Q: What does PET-OMAD-S (machine-learned potential) give for CdIn<sub>2</sub>SiAs<sub>3</sub>P (Cm, monoclinic)?
A: The transverse speed of sound in a polycrystal is 2.373 km/s and the elastic Debye temperature is 269.1 K.

Q: What does PET-OMAD-S (machine-learned potential) give for Cu2TlGaSe4 (I-4)?
A: The transverse speed of sound in a polycrystal is 1.853 km/s and the elastic Debye temperature is 216.9 K.

Q: What does DFT (PBEsol) give for Ba<sub>2</sub>Cd<sub>2</sub>Au<sub>4</sub>ZnAg (C222, orthorhombic)?
A: The transverse speed of sound in a polycrystal is 1.147 km/s and the elastic Debye temperature is 134.6 K.

Task: estimate the optB86b-vdW result for ordered Y<sub>3</sub>Al<sub>0.5</sub>Ga<sub>0.5</sub>N (Fm-3m, cubic).
Answer: transverse speed of sound in a polycrystal 3.667 km/s and elastic Debye temperature 435.8 K

Q: What does DFT (PBEsol) give for BaPtSe<sub>6</sub> (P-1, triclinic)?
A: The transverse speed of sound in a polycrystal is 1.388 km/s and the elastic Debye temperature is 145.4 K.

Task: estimate the DFT (r2SCAN) result for rubidium silanide (P2<sub>1</sub>/m, monoclinic).
Answer: transverse speed of sound in a polycrystal 1.879 km/s and elastic Debye temperature 235.8 K

Task: estimate the DFT (PBEsol) result for SrAg<sub>2</sub>Se<sub>2</sub> (I4/mmm, tetragonal).
Answer: transverse speed of sound in a polycrystal 1.703 km/s and elastic Debye temperature 201.8 K

Q: What does DFT (r2SCAN) give for ZrGe (Cmcm)?
A: The transverse speed of sound in a polycrystal is 3.116 km/s and the elastic Debye temperature is 388.6 K.

Task: estimate the DFT (PBEsol) result for ordered Mg<sub>0.5</sub>Hg<sub>0.5</sub>S (Pmn2<sub>1</sub>, orthorhombic).
Answer: transverse speed of sound in a polycrystal 1.827 km/s and elastic Debye temperature 218.7 K

Task: estimate the DFT (PBEsol) result for CsLuScF<sub>7</sub> (Amm2, orthorhombic).
Answer: transverse speed of sound in a polycrystal 2.686 km/s and elastic Debye temperature 356.1 K

Task: estimate the HISS result for ordered NaGaS<sub>1.5</sub>Se<sub>0.5</sub> (C2, monoclinic).
Answer: transverse speed of sound in a polycrystal 2.178 km/s and elastic Debye temperature 253.7 K

Q: What does DFT (r2SCAN) give for Li2CdTi6C3 (Cm) (remark: doubtful)?
A: The transverse speed of sound in a polycrystal is 2.902 km/s and the elastic Debye temperature is 392.8 K.